First-principles data

trigonal ordered WS0.5Te1.5 (space group P-3m1, #164) was studied in r²SCAN+rVV10, where its volume equals 23.6 Å³/atom.
Within QSGW, trigonal ScInAlN3 (space group P3m1, #156) (+2% equibiaxial strain in (0001), other strain components zero) is found to have a calculated smallest direct gap of 3.802 eV.
monoclinic Na2LaBiTeS3 (space group Pm, #6) (-0.5% uniaxial deformation along [001]) was studied in DFT-LDA, where its calculated band gap equals 1.69 eV.
Ag3NbS4 (space group I-43m) was studied in r2SCAN meta-GGA, where its calculated smallest direct gap equals 1.448 eV.
Within rMGGAC, tetragonal ordered MgS0.2Te0.8 (space group I-4m2, #119) is found to have a mean electron mass of 0.45 m_e.
tetragonal AgAlSiSe4 (space group I-4, #82) was studied in r2SCAN meta-GGA, where its hole mass (harmonic mean over directions) equals 1.140 m_e.
Within r2SCAN meta-GGA, cubic Nd3SrN (space group Pm-3m, #221) (remark: doubtful: the run may have ended in a false, metastable or unconverged electronic or spin state) is found to have a volume of 29.1 Å³/atom.
Within DFT (PBEsol), tetragonal La4CuZn (space group P4/mmm, #123) is found to have a volume of 26.7 Å³/atom.